According to PBE+D3(BJ), Na₄PNF₂ (P3m1) has a DOS near EF (about ±0.2 eV) of 0.192 states/eV per atom.